Calculated properties

1. short-circuited RuO<sub>2</sub>(100)/Pca2_1-Hf<sub>0.5</sub>Zr<sub>0.5</sub>O<sub>2</sub>(001)/RuO<sub>2</sub>(100) heterostructure with each electrode terminated by its O plane, 8 cation planes thick, ordered alloy, rutile RuO2 strained to fit the film, abrupt single-domain model, polarization counted from cubic fluorite, with 1/2 O added for each outermost cation at its top interface: TASK on r2SCAN+rVV10 geometries (remark: not checked against measurements; sensitive to spin) difference between the polarities in the two interfaces' mean electron barrier (polarized up minus down) 0.77 eV
2. short-circuited metal-insulator-metal stack (metal: Pt(111), insulator: wurtzite Al<sub>0.67</sub>Sc<sub>0.33</sub>N(0001)), 8 cation planes thick, ordered alloy with zigzag chains of the rarer cation, fcc Pt strained to fit the film, single domain, with In in place of all the outermost cations at its top interface: LDA on r2SCAN+rVV10 geometries (remark: not checked against measurements; a band edge is near the Fermi level in r2SCAN+rVV10, so carriers may spill into the film; an interface reacted) difference between the polarities in the two interfaces' mean electron barrier (polarized up minus down) 0.38 eV
3. short-circuited Ru(0001)/HfO<sub>2</sub>(111)/Ru(0001) capacitor with a polar Pca2_1 film, 6 cation planes thick, hcp Ru strained to fit the film, abrupt single-domain model, polarization counted from cubic fluorite, with 1/2 O removed and 1/2 N added for each outermost cation at its top interface: PBEsol on r2SCAN+rVV10 geometries (remark: not checked against measurements) difference between the polarities in the two interfaces' mean electron barrier (polarized up minus down) -0.19 eV, energy difference between the polarities (polarized up minus down) -0.22 J/m²
4. short-circuited metal-insulator-metal stack (metal: Mo(110), insulator: wurtzite Al<sub>0.67</sub>Sc<sub>0.33</sub>N(0001)), 8 cation planes thick, ordered alloy with zigzag chains of the rarer cation, bcc Mo strained to fit the film, abrupt single-domain model, with 1/3 H added for each outermost cation at its top interface: TASK on r2SCAN+rVV10 geometries (remark: not checked against measurements) difference between the polarities in the two interfaces' mean electron barrier (polarized up minus down) -0.03 eV